DFT results

Calculations on a Hf-on-Bi substitution (site 2 of 2) in ordered BiOCl$_{0.5}$Br$_{0.5}$ (P4mm) (substitution level 1/8) with PET-OMat-S+D3(BJ) (machine-learned potential) yield a substitutional energy of -3.75 eV.
Calculations on Zr substituting for Ti in TiW7 (Im-3m) (1 in 4) with r2SCAN meta-GGA yield a substitutional energy of 0.89 eV.
With rSCAN, we obtain for a Sb-on-Ge substitution (8-fold site) in Ca$_5$Ge$_3$ (I4/mcm) (substitution level 1/12) (remark: doubtful: it includes the strain energy of another functional's geometry) a substitutional energy of -1.55 eV.
Calculations on N substituting for O (site 1 of 2) in SrZnO2 (Pna21) (1 in 16) with DFT (PBEsol) (remark: doubtful: it relaxed to a cell whose proportions differ from the given one's by over 8%) yield a substitutional energy of 4.97 eV.
With MS-B86bl, we obtain for a B-on-C substitution in AuTi$_3$C (Pm$\bar{3}$m) (substitution level 1/8) (remark: doubtful: it includes the strain energy of another functional's geometry) a substitutional energy of 1.45 eV.
Calculations on a Hg-on-Al substitution (3-fold site) in Al$_3$Ni (Pnma) (substitution level 1/24) with PET-MAD-S 1.6 (machine-learned potential) yield a substitutional energy of 1.12 eV.
With r²SCAN+SOC, we obtain for a Zn-on-Au substitution in AuNaGe (Imm2) (substitution level 1/8) (remark: doubtful: it includes the strain energy of another functional's geometry) a substitutional energy of 0.37 eV.
With DFT (PBEsol), we obtain for Sb substituting for Ag in α-AgGaO2 (R-3m) (1 in 7) (remark: doubtful) a substitutional energy of 0.15 eV.
Calculations on a Pt-on-Pd substitution (site 1 of 3) in Sn$_3$CuPd$_4$Sr$_2$ (P$\bar{4}$m2) (substitution level 1/16) with HSE06 hybrid DFT yield a substitutional energy of -0.12 eV.
Calculations on Pt substituting for Rh (site 3 of 3) in LaRh3 (C2/m) (1 in 27) with r2SCAN meta-GGA yield a substitutional energy of -0.82 eV.
With HSE06 hybrid DFT, we obtain for a Ti-on-vanadium substitution (site 2 of 3) in AlV$_5$ (C2/m) (substitution level 1/20) a substitutional energy of 0.17 eV.
Calculations on a Si-on-Co substitution in CoTa$_2$ (I4/mcm) (substitution level 1/8) with HSE06 hybrid DFT yield a substitutional energy of -1.82 eV.